DFT results

wurtzite BN; PET-MAD-S 1.6 (machine-learned potential) (remark: doubtful: it includes the strain energy of another functional's geometry); energy difference ΔE with respect to the P63/mmc phase: 65.70 meV per atom